Calculated properties

compound & case & method & remark & mean phonon-defect scattering rate from the force-constant change alone (2 THz) [ns⁻¹] & mean phonon-defect scattering rate from the force-constant change alone (3 THz) [ns⁻¹] & mean phonon-defect scattering rate from the force-constant change alone (4 THz) [ns⁻¹] & mean phonon-defect scattering rate from the force-constant change alone (6 THz) [ns⁻¹] & mean phonon-defect scattering rate from the force-constant change alone (8 THz) [ns⁻¹] & mean phonon-defect scattering rate from the force-constant change alone (12 THz) [ns⁻¹] \\
\hline
4H-silicon carbide & interstitial Fe atom (Fe_i), 4H polytype, +2 charge state, defect concentration 1×10²⁰ cm⁻³, free-carrier scattering neglected & r²SCAN + T-matrix and Boltzmann transport & this method missed its lab check on dopants that give free carriers; the defect's scattering is probably a little low & 0.033 & 0.17 & 0.53 & 3.4 & 46 & 99 \\